First-principles data

At the r2SCAN+rVV10 level, SbI2Cl (space group P-1) shows a shear modulus of 4 GPa and a Young's modulus of 10 GPa.